## Zn$_3$GeO$_4$ (space group R3m, no. 160), (0001) biaxial strain, ε = +1.5%
r2SCAN+rVV10 results
lattice parameter a: 3.340 angstrom
c-axis length: 30.51 angstrom
volumetric mass density: 5.625 g/cc
mean distance to the closest neighbouring atom: 1.973 angstrom
min. Ge–1NN distance: 1.955 angstrom
maximum first-shell bond length around germanium: 1.986 angstrom